{"formula": "Tl₂InVF₆", "sg": "P-1", "xc": "r2SCAN+U", "Weiss temperature [K]": -0.46}
{"formula": "MoAl₆", "sg": "Cmcm", "xc": "r2SCAN", "calculated energy gap [eV]": 0.00}
{"formula": "HfTi₃N₄", "sg": "Pm-3m", "xc": "r2SCAN", "stiffness matrix element C11 [GPa]": 606, "stiffness matrix element C12 [GPa]": 129, "stiffness matrix element C44 [GPa]": 163}
{"formula": "Ca₃Rh₃Si₂", "sg": "Pnma", "xc": "r2SCAN", "mean Ca Bader volume [Å³]": 13.9, "mean Rh Bader volume [Å³]": 27.6, "mean Si Bader volume [Å³]": 16.9}
{"formula": "VCrP", "sg": "P-62m", "xc": "r2SCAN", "mean V Bader volume [Å³]": 9.5, "mean Cr Bader volume [Å³]": 10.3, "mean P Bader volume [Å³]": 15.6}
{"formula": "Sc₅Mg₄Co₂", "sg": "Pbam", "xc": "r2SCAN", "magnetization M [μ_B/atom]": 0.00}
{"formula": "CuIn3P2S2", "sg": "P-4m2", "xc": "r2SCAN", "n-type DOS effective mass [mₑ]": 0.076, "electron effective density of states (Nc) at 300 K [cm⁻³]": 5.2e+17, "energy separation to the next conduction band [eV]": 1.31, "m_h* [mₑ]": 1.2, "valence-band density-of-states effective mass [mₑ]": 2.2, "N_v at 300 K [cm⁻³]": 8e+19}
{"formula": "V₄Cr₂Ga₃N₃", "sg": "C2/c", "xc": "r2SCAN", "Ga 4p electron count per atom (filled states)": 2.3, "occupied Ga 4p band centre relative to E_F [eV]": -3.69, "N 2p electron count per atom (filled states)": 4.1, "occupied N 2p band centre relative to E_F [eV]": -6.29}